Calculated properties

Within r2SCAN+rVV10, a surface Ta atom (bonded to 10 Ta, and to Ta of the adsorbate; 0.3 Å below the adsorbate-free surface's top heavy atom) beside the adsorbed product of the step TaCl5 → TaCl4* + Cl* on bare (110)-oriented tantalum surface (adsorption density 0.81 nm⁻²) (remark: the product may have lower forms) is found to have a minimum bond distance r_min(Ta–Ta) of 2.62 Å, a longest Ta–Ta bond of 3.32 Å and a surface–adsorbate Ta–Ta bond distance of 2.45 Å.